DFT results

LAK with a full core hole on r2SCAN geometries run on a-InGaZnO₄ (low density, 4.75 g/cc), O atom (neighbours Ga at 1.83 Å (which has 4 O), Ga at 1.87 Å (4 O), In at 2.36 Å (6 O)), defect-free, quenched sample 8, rearranged to a lower-energy structure, broadened by 1 eV, energy axis aligned to the experimental ZnO peak (remark: such values missed their lab check; a learned potential made the glass) finished: photon energy at which the O K-edge absorption cross section first reaches 0.25 Mb = 531.65 eV, centroid energy of the O K-edge absorption spectrum between 528 and 548 eV = 538.38 eV, energy of the 1st of 2 peaks in the oxygen K-edge X-ray absorption spectrum = 534.1 eV, energy of the 2nd of 2 peaks in the O K-edge XANES = 540.4 eV